{"compound": "Ru2MoTi", "space_group": "#123", "system": "+1.6% (100) biaxial strain", "method": "AM05", "remark": "doubtful: the average over energy may be far from the value at the Fermi level itself, and can even change the other way", "near-Fermi-level density of states (DOS, window half-width ≈ 0.2 eV) [states/eV per atom]": 0.787}
{"compound": "Cd3Sn2Se2Te3", "space_group": "#166", "method": "DFT-PBEsol", "near-Fermi-level density of states (DOS, window half-width ≈ 0.2 eV) [states/eV per atom]": 0.214}